Computed values

Within r²SCAN, a neutral Al vacancy in La-Co-Al-Sn compound La3CoAl3Sn2 (P31m) (27-atom cell) is found to have an average outward breathing displacement of the defect's nearest neighbours of 0.033 Å and a max. displacement of host atoms of 0.385 Å. Within LDA, the (101) surface of Mg-Zn-Al compound Mg5Zn4Al4 (I4/m) (3.8 Å film) is found to have a WF of 3.84 eV. the Ru-Ir-Cu-Al compound Ru2IrCuAl4 (P4/mmm) was studied in PBEsol, where its density of states within about 0.4 eV of the Fermi energy equals 0.329 states/eV per atom. In at the Zn position (site 1 of 2) in α-Zn3V2O8 (1 in 6) was studied in r²SCAN, where its net spin magnetic moment per cell equals 1 μ_B and its maximum site-projected spin moment equals 0.382 μ_B. Within HSE06, the (100) surface of ordered Cs0.5Rb0.5BrF (I4mm) (10.4 Å film) is found to have a surface energy σ of 0.18 J/m². Pb at the Ga position (site 4 of 4) in In2Ga4P5Sb (Cm) (1 in 12) was studied in WC (remark: doubtful: it includes the strain energy of another functional's geometry), where its substitutional energy equals 1.82 eV. Within vdW-DF-cx, In at the Ge position (3-fold site) in Ge2SbSe3 (P-1) (1 in 12) is found to have a density of states within about 0.4 eV of the Fermi energy of 0.252 states/eV per atom. Within vdW-DF2, Pt at the Ni position in Ni-Al compound NiAl (I41/amd) (1 in 18) is found to have a density of states within about 0.4 eV of the Fermi energy of 0.274 states/eV per atom. Within WC, the (101) surface of Hf-Pd-Zn compound HfPd4Zn5 (P4/mmm) (12.1 Å film) is found to have a WF of 4.01 eV. The (100) surface of Au3GeSb (P-1) (8.5 Å film) was studied in HSEsol (remark: doubtful: it includes the strain energy of another functional's geometry), where its surface energy σ equals 0.57 J/m². Within HSE06, Y at the Th position in ThCuAsO (P4/nmm) (1 in 8) (remark: doubtful: it includes the strain energy of another functional's geometry) is found to have a substitutional energy of 0.55 eV. Tl2VF6 (thallium vanadium fluoride) (Fm-3m) was studied in PBEsol, where its magnetic moment per atom equals 0.11 μB/atom.